tetragonal (P42/nmc) HfO2 with Ce on 6.25% of the cation sites (clamped to the polar phase's (001) plane at +2% biaxial strain, in its own lowest orientation, one quasi-random Hf30Ce2O64 cell) was studied in r2SCAN+rVV10 (remark: the tetragonal cell is distorted, and is tetragonal only on average), where its mean Bader charge of Ce equals 2.41 e, its mean Bader charge of Hf equals 2.72 e and its mean Bader charge of O equals -1.35 e.
tetragonal (P42/nmc) HfO2 with Ce on 18.8% of the cation sites (stress-free, one quasi-random Hf26Ce6O64 cell) was studied in r2SCAN+rVV10 (remark: the tetragonal cell is distorted, and is tetragonal only on average), where its mean Bader charge of Ce equals 2.41 e, its mean Bader charge of Hf equals 2.73 e and its mean Bader charge of O equals -1.34 e.
Within r2SCAN+rVV10, Ce-doped antipolar orthorhombic Pbca HfO2 with 37.5% of the cation sites occupied by Ce (zero stress, one Hf20Ce12O64 special quasirandom structure (SQS)) is found to have a mean Bader charge of Ce of 2.41 e, a mean Bader charge of Hf of 2.73 e and a mean Bader charge of O of -1.30 e.
HfO2:Ce in the polar orthorhombic phase at 12.5% cation substitution, the dopants filling adjacent (100) cation planes in turn (Hf28Ce4O64 supercell, zero stress) was studied in r2SCAN+rVV10, where its mean Bader charge of Ce equals 2.41 e, its mean Bader charge of Hf equals 2.73 e and its mean Bader charge of O equals -1.34 e.
Within r2SCAN+rVV10, Ce-doped antipolar orthorhombic Pbca Hf0.5Zr0.5O2 with 6.25% of the cation sites occupied by Ce (coherent with the (111) plane of the polar phase at +1% biaxial strain, in its own most stable orientation, one SQS supercell (Hf15Zr15Ce2O64)) is found to have a mean Bader charge of Ce of 2.42 e, a mean Bader charge of Hf of 2.73 e, a mean Bader charge of Zr of 2.69 e and a mean Bader charge of O of -1.35 e.
Within r2SCAN+rVV10, polar orthorhombic (Pca21) ZrO2 with Ce on 6.25% of the cation sites (coherent with the (001) plane of the polar phase at -1% biaxial strain, in its own most stable orientation, one SQS supercell (Zr30Ce2O64)) is found to have a mean Bader charge of Ce of 2.41 e, a mean Bader charge of Zr of 2.69 e and a mean Bader charge of O of -1.34 e.
Ce-doped tetragonal ZrO2 (P42/nmc) with 12.5% of the cation sites substituted (coherent with the (001) plane of the polar phase at -2% biaxial strain, in its own most stable orientation, one SQS supercell (Zr28Ce4O64)) was studied in r2SCAN+rVV10, where its mean Bader charge of Ce equals 2.41 e, its mean Bader charge of Zr equals 2.69 e and its mean Bader charge of O equals -1.33 e.
Within r2SCAN+rVV10, Ce-doped antipolar orthorhombic Pbca Hf0.25Zr0.75O2 with 6.25% of the cation sites occupied by Ce (zero stress, one Zr23Hf7Ce2O64 special quasirandom structure (SQS)) is found to have a mean Bader charge of Ce of 2.41 e, a mean Bader charge of Zr of 2.69 e, a mean Bader charge of Hf of 2.73 e and a mean Bader charge of O of -1.34 e.
Within r2SCAN+rVV10, monoclinic (P21/c) Hf0.5Zr0.5O2 with Ce on 12.5% of the cation sites (clamped to the polar phase's (001) plane at +2% biaxial strain, in its own lowest orientation, one quasi-random Hf14Zr14Ce4O64 cell) is found to have a mean Bader charge of Ce of 2.41 e, a mean Bader charge of Hf of 2.72 e, a mean Bader charge of Zr of 2.68 e and a mean Bader charge of O of -1.33 e.
cerium-doped ZrO2, monoclinic P21/c polymorph, 9.38% cation-site doping (zero stress, one Zr29Ce3O64 special quasirandom structure (SQS)) was studied in r2SCAN+rVV10, where its mean Bader charge of Ce equals 2.41 e, its mean Bader charge of Zr equals 2.68 e and its mean Bader charge of O equals -1.33 e.
Within r2SCAN+rVV10, Ce-doped antipolar orthorhombic Pbca Hf0.5Zr0.5O2 with 37.5% of the cation sites occupied by Ce (zero stress, one Ce12Hf10Zr10O64 special quasirandom structure (SQS)) is found to have a mean Bader charge of Ce of 2.41 e, a mean Bader charge of Hf of 2.73 e, a mean Bader charge of Zr of 2.69 e and a mean Bader charge of O of -1.30 e.
monoclinic (P21/c) HfO2 with Ce on 3.12% of the cation sites (stress-free, one quasi-random Hf31CeO64 cell) was studied in r2SCAN+rVV10, where its mean Bader charge of Ce equals 2.41 e, its mean Bader charge of Hf equals 2.72 e and its mean Bader charge of O equals -1.36 e.